DFT results

HSE06 predicts that the (010) orthorhombic Mg2ZnSi surface (space group Amm2, no. 38) (7.8 Å thin film) has a work function Φ of 4.12 eV. r2SCAN gives a nanosheet of monoclinic MoVPt2Se8 (space group P2, no. 3) (number of layers: 2) an IP of 5.14 eV. HISS gives the (100) orthorhombic ZrTi2SiO8 surface (space group Cmmm, no. 65) (9.5 Å thin film) a theoretical bandgap energy of 3.79 eV. rev-vdW-DF2 predicts that a neutral sulfur-on-tin antisite defect (S_Sn) in 1T-SnS2 (supercell of 27 atoms, under sulfur-rich conditions) has a defect formation enthalpy ΔHf of 1.13 eV. PBEsol predicts that a neutral O vacancy in ScCu2O4 (space group I41/a) (28-atom cell, from the pure elements) (remark: doubtful) has a defect formation enthalpy ΔHf of 1.89 eV. MACE-MPA-0 (machine-learned potential) predicts that a neutral antimony-on-nickel antisite defect (Sb_Ni) in tetragonal Sr3Ni4Sb4 (space group I-42m, no. 121) (vs. pure elements, 33 atoms/cell) has a defect formation enthalpy ΔHf of 1.15 eV. r2SCAN predicts that tetragonal Nb5WSn2 (space group P-4m2, no. 115) has a lattice parameter along the a axis of 5.245 angstrom, a lattice constant c of 5.303 angstrom, a crystal density of 10.08 g/cm³, a mean nearest-neighbor separation of 2.691 angstrom and a mean separation ⟨d⟩ between tungsten and its 14 closest neighbors of 3.050 angstrom. LDA predicts that a (100) film of HfGe2 (about 8 Å thick, with Pb for the outermost Ge) has a work function Φ of 4.48 eV. MS-B86bl predicts that the (10-10) trigonal Y2ZrRh3 surface (space group P-3m1, no. 164) (8.2 Å thin film) has a work function Φ of 2.76 eV. r2SCAN predicts that a neutral germanium vacancy defect (Vac_Ge) in half-Heusler NbCoGe (simulation box of 48 atoms) has a mean outward displacement of first-shell atoms from the defect site of 0.024 angstrom and a maximum host-atom displacement of 0.036 angstrom. r2SCAN predicts that the (11-20) hexagonal Au2Sb surface (space group P6_3/mmc, no. 194) (6.2 Å thin film) has a surface formation energy of 0.76 J/m². PBEsol gives tetragonal Ru4PdSi5 (space group P4/mmm, no. 123) an E_f of -0.63 eV/atom.